Calculated properties

PBEsol on HSE06 geometries run on α-Al2O3 (R-3c), Ag on Al's site, charge 0, spin 1, about C3 symmetry, nucleus: Ag with 6 O at 2.04 to 2.13 Å, part of the defect and with the most spin (remark: transition-metal guests' couplings missed their lab check; the orbital term is left out, and may be large) finished: axial component b of the ¹⁰⁷Ag hyperfine tensor (A∥ = A_iso + 2b) = 1.39 MHz